DFT results

an isolated pair of neutral O and Ga atoms, lowest electronic state found, relative to the separate atoms by scalar-relativistic ωB97M-V (remark: not checked against measurements) => interaction energy at a separation of 0.125 Å 11731.2 eV, interaction energy at a separation of 0.15 Å 8437.9 eV, interaction energy at a separation of 0.2 Å 4792.0 eV, interaction energy at a separation of 0.25 Å 3013.5 eV, interaction energy at a separation of 0.3 Å 2040.9 eV, interaction energy at a separation of 0.35 Å 1391.1 eV
pair of neutral Na and Re atoms in vacuum, lowest electronic state found, relative to the separate atoms by scalar-relativistic CCSD(T) (remark: not checked against measurements; lacks spin-orbit coupling, which matters here; less sure, as one determinant describes the pair poorly) => interaction energy at a separation of 2.2 Å 1.290 eV, interaction energy at a separation of 2.4 Å 0.670 eV
pair of neutral Sn and Tl atoms in vacuum, lowest electronic state found, relative to the separate atoms by scalar-relativistic Hartree-Fock (remark: not checked against measurements; lacks spin-orbit coupling, which matters here) => interaction energy at a separation of 1.2 Å 149.7 eV, interaction energy at a separation of 1.3 Å 97.40 eV, interaction energy at a separation of 1.4 Å 63.82 eV, interaction energy at a separation of 1.5 Å 42.18 eV, interaction energy at a separation of 1.6 Å 28.08 eV, interaction energy at a separation of 1.8 Å 12.61 eV
pair of neutral Cr and Se atoms in vacuum, lowest electronic state found, relative to the separate atoms by scalar-relativistic LDA (remark: not checked against measurements) => interaction energy at a separation of 0.6 Å 740.0 eV, interaction energy at a separation of 0.7 Å 447.7 eV, interaction energy at a separation of 0.8 Å 276.8 eV, interaction energy at a separation of 0.9 Å 170.9 eV, interaction energy at a separation of 1 Å 105.4 eV, interaction energy at a separation of 1.1 Å 66.04 eV
pair of neutral Li and Bi atoms in vacuum, lowest electronic state found, relative to the separate atoms by scalar-relativistic PBE0 (remark: not checked against measurements) => interaction energy at a separation of 0.125 Å 10162.2 eV, interaction energy at a separation of 0.15 Å 7208.6 eV, interaction energy at a separation of 0.2 Å 4023.4 eV, interaction energy at a separation of 0.25 Å 2504.7 eV, interaction energy at a separation of 0.3 Å 1666.0 eV, interaction energy at a separation of 0.35 Å 1148.1 eV
pair of neutral Te and Re atoms in vacuum, lowest electronic state found, relative to the separate atoms by scalar-relativistic MP2 (remark: not checked against measurements) => interaction energy at a separation of 0.4 Å 8446.1 eV
an isolated pair of neutral S and Tl atoms, lowest electronic state found, relative to the separate atoms by scalar-relativistic CCSD(T) (remark: not checked against measurements; lacks spin-orbit coupling, which matters here) => interaction energy at a separation of 1.6 Å 9.093 eV, interaction energy at a separation of 1.8 Å 1.634 eV, interaction energy at a separation of 2 Å -1.460 eV, interaction energy at a separation of 2.2 Å -2.530 eV
an isolated pair of neutral Mn and Ga atoms, lowest electronic state found, relative to the separate atoms by scalar-relativistic r²SCAN (remark: not checked against measurements) => interaction energy at a separation of 0.25 Å 8255.5 eV, interaction energy at a separation of 0.3 Å 5352.9 eV, interaction energy at a separation of 0.35 Å 3673.3 eV, interaction energy at a separation of 0.4 Å 2549.4 eV, interaction energy at a separation of 0.45 Å 1753.0 eV, interaction energy at a separation of 0.5 Å 1235.0 eV
an isolated pair of neutral Al and Tl atoms, lowest electronic state found, relative to the separate atoms by scalar-relativistic r²SCAN (remark: not checked against measurements) => interaction energy at a separation of 0.25 Å 9877.8 eV, interaction energy at a separation of 0.3 Å 6345.0 eV, interaction energy at a separation of 0.35 Å 4282.3 eV, interaction energy at a separation of 0.4 Å 2993.5 eV, interaction energy at a separation of 0.45 Å 2137.6 eV, interaction energy at a separation of 0.5 Å 1553.7 eV
pair of neutral Ca and I atoms in vacuum, lowest electronic state found, relative to the separate atoms by scalar-relativistic PBE0 (remark: not checked against measurements) => interaction energy at a separation of 2 Å 2.819 eV, interaction energy at a separation of 2.2 Å -0.649 eV, interaction energy at a separation of 2.4 Å -2.360 eV
pair of neutral Y and Xe atoms in vacuum, lowest electronic state found, relative to the separate atoms by scalar-relativistic Hartree-Fock (remark: not checked against measurements) => interaction energy at a separation of 0.8 Å 638.9 eV, interaction energy at a separation of 0.9 Å 413.2 eV, interaction energy at a separation of 1 Å 280.7 eV, interaction energy at a separation of 1.1 Å 196.7 eV, interaction energy at a separation of 1.2 Å 139.9 eV, interaction energy at a separation of 1.3 Å 100.1 eV
pair of neutral Ar and Kr atoms in vacuum, lowest electronic state found, relative to the separate atoms by scalar-relativistic MP2 (remark: the same calculation in r2SCAN missed its lab check on noble gases' repulsion below 80 eV) => interaction energy at a separation of 1.5 Å 27.52 eV, interaction energy at a separation of 1.6 Å 20.71 eV, interaction energy at a separation of 1.8 Å 11.52 eV, interaction energy at a separation of 2 Å 6.214 eV, interaction energy at a separation of 2.2 Å 3.248 eV, interaction energy at a separation of 2.4 Å 1.643 eV
pair of neutral Fe and Ir atoms in vacuum, lowest electronic state found, relative to the separate atoms by scalar-relativistic CCSD(T) (remark: not checked against measurements; lacks spin-orbit coupling, which matters here) => interaction energy at a separation of 1.6 Å 4.603 eV
pair of neutral H and As atoms in vacuum, lowest electronic state found, relative to the separate atoms by scalar-relativistic CCSD(T) (remark: not checked against measurements) => interaction energy at a separation of 0.05 Å 6442.9 eV, interaction energy at a separation of 0.07 Å 4042.9 eV, interaction energy at a separation of 0.1 Å 2376.0 eV, interaction energy at a separation of 0.125 Å 1662.4 eV, interaction energy at a separation of 0.15 Å 1215.1 eV, interaction energy at a separation of 0.2 Å 699.2 eV
pair of neutral Be and Bi atoms in vacuum, lowest electronic state found, relative to the separate atoms by scalar-relativistic CCSD(T) (remark: not checked against measurements) => interaction energy at a separation of 0.7 Å 210.1 eV
pair of neutral As and Nb atoms in vacuum, lowest electronic state found, relative to the separate atoms by scalar-relativistic PBE0 (remark: not checked against measurements) => interaction energy at a separation of 1.3 Å 43.36 eV, interaction energy at a separation of 1.4 Å 27.26 eV, interaction energy at a separation of 1.5 Å 16.72 eV, interaction energy at a separation of 1.6 Å 9.539 eV, interaction energy at a separation of 1.8 Å 1.181 eV, interaction energy at a separation of 2 Å -2.137 eV